Within PBE0-D3(BJ), gaseous MoF3Cl2 is found to have a shortest Mo-F bond in the coordination sphere of the central atom of 1.799 Å, an upper end of the range of central Mo to ligand F distances of 1.871 Å, a shortest Mo-Cl bond in the coordination sphere of the central atom of 2.214 Å, an upper end of the range of central Mo to ligand Cl distances of 2.281 Å, an intrinsic atomic orbital (IAO) charge of the central Mo atom of 1.79 e and a central-atom Mo charge from Bader charge analysis of 2.59 e.